Computed values

Crystal; Space group; Functional; E_form [eV per atom]
NbNiPt; I4mm; r²SCAN; -0.5
NaTl2BiF6; Fm-3m; r²SCAN+rVV10; -2.4
V4Mn3Cu; Im-3m; r²SCAN; -0.1
Na3Co2AlO6; P-3m1; r²SCAN; -2.0